Simulation summary

r2SCAN on HSE06 geometries run on zinc-blende SiGe, N incorporated on the Si sublattice, an ordered alloy, charge 0, spin 1/2, about Td symmetry, nucleus: Ge with 4 Si at 2.40 to 2.43 Å, 4.1 Å from the atom with the most spin, mean of 12 alike finished: site spin magnetisation (Voronoi-cell integration) = 0.011 electrons
DD-PBE0 on HSE06 geometries run on diamond cubic Si in Fd-3m, Ge on Si's site next to N on Si's site, charge 0, spin 1/2, about C3v symmetry, nucleus: Si with 4 Si at 2.34 to 2.36 Å, 3.84 Å from the atom with the most spin, mean of 6 alike (remark: sensitive to the k-mesh) finished: site spin magnetisation (Voronoi-cell integration) = 0.003 electrons
r2SCAN on HSE06 geometries run on 3C-SiC in F-43m, vacancy of Si next to interstitial H, 3C polytype, charge 0, spin 3/2, about C3v symmetry, nucleus: C with 1 H at 1.10 Å and 3 Si at 1.87 Å, 3.34 Å from the atom with the most spin (remark: a state with opposed spins is lower; not HSE06's ground state) finished: site spin magnetisation (Voronoi-cell integration) = 0.045 electrons
PBEsol on HSE06 geometries run on β-silicon nitride, pair made of P incorporated on the Si sublattice and P incorporated on the Si sublattice, charge +1, spin 1/2, about C1 symmetry, nucleus: P with 4 N at 1.68 to 2.08 Å, part of the defect and with the most spin (remark: this charge is never the stable one) finished: site spin magnetisation (Voronoi-cell integration) = 0.406 electrons
HSE06 run on monoclinic hafnia in P2_1/c, Ta in an interstitial position, charge 0, spin 1/2, about C1 symmetry, nucleus: Ta with 6 O at 2.07 to 2.35 Å and 3 Hf at 2.60 to 2.83 Å, part of the defect and with the most spin finished: site spin magnetisation (Voronoi-cell integration) = 0.368 electrons, Ns↑ − Ns↓ in the atom's PAW sphere = 0.100 electrons, l = 1 component of the spin population in the atom's PAW sphere = 0.012 electrons, integrated d spin density inside the atomic PAW sphere = 0.271 electrons, f-projected spin magnetization within the atom's PAW sphere = 0.003 electrons
PBEsol on HSE06 geometries run on low quartz (silica), Fe incorporated on the Si sublattice, charge -2, spin 2, about C2 symmetry, nucleus: Fe with 4 O at 1.95 Å, part of the defect and with the most spin finished: site spin magnetisation (Voronoi-cell integration) = 3.608 electrons
PBEsol on HSE06 geometries run on rutile TiO2 in P42/mnm, Cu on Ti's site, charge -1, spin 1, about D2h symmetry, nucleus: Ti with 6 O at 1.92 to 2.04 Å, 3.52 Å from the atom with the most spin, mean of 4 alike finished: site spin magnetisation (Voronoi-cell integration) = 0.005 electrons